Computed values

We ran optB86b-vdW on ScGeTe3 (space group R-3, No. 148) and found that its calculated band gap is 0.38 eV.
We ran r²SCAN on CaPdCd (space group Pnma, No. 62) and found that its magnetic moment is 0.00 μB per atom.
When chalcopyrite-type ZnGeP2 is calculated with r²SCAN, the magnetic moment is 0.00 μB per atom.
We ran HSE06 on Ga3Te4Cl (space group P2_1/m, No. 11) and found that its calculated least direct gap is 0.67 eV.
When Cs7GaP8O24 (space group P1, No. 1) is calculated with r²SCAN+rVV10, the magnetic moment is 0.00 μB per atom.
We ran PBEsol, from the optical spectrum on MgAuIn (space group F-43m, No. 216) (wavelength: 633, thickness: 10) and found that its plasma energy of the free electrons is 7.54 eV.
When CuS2 (space group Pnnm, No. 58) is calculated with PBEsol, the logarithmic mean energy of the phonons that couple is 18.2 meV, the London penetration depth without defects is 46 nm, the coherence length without defects is 1574 nm and the product of λ and the phonons' mean square energy is 218 meV².
When SbI3Cl8 (space group P-1) is calculated with r²SCAN+D4, the lowest optical vibration is 40 cm⁻¹, the highest vibration at Γ, with the longitudinal shift is 366 cm⁻¹, the total width of the hyperbolic ranges is 115 cm⁻¹ and the lowest polar vibration is 40 cm⁻¹.